* CaNiIn5(100) slab [P4/mmm, tetragonal], top layer a half-occupied layer of In, then CaNiIn2: r2SCAN meta-GGA outer atoms move out from slab middle (In) -0.09 Å
* wadsleyite (Mg2SiO4), (120) surface plane, top layer 2 O (out of Mg4O8), then Si, Mg4O6 (out of Mg4O8) and Si: r2SCAN meta-GGA outer atoms move out from slab middle (O) -0.27 Å
* Ba2SrPt(010) slab [Pnna, orthorhombic], top layer a half-occupied layer of Sr, then Ba: r2SCAN meta-GGA outer atoms move out from slab middle (Sr) -0.21 Å
* Ba2CaPt7B2(10-11) slab [R-3m, rhombohedral], top layer a half-occupied layer of Ca, then Pt: r2SCAN meta-GGA outer atoms move out from slab middle (Ca) -0.27 Å